Simulation summary

monoclinic Ge4Si11C (space group Pm, monoclinic), substitutional P impurity at the Si site (P_{Si}) (site 9 of 11), on 1 of 22 sublattice sites; PBEsol; density of states N(E) averaged over approximately EF ± 0.4 eV 0.121 states/eV per atom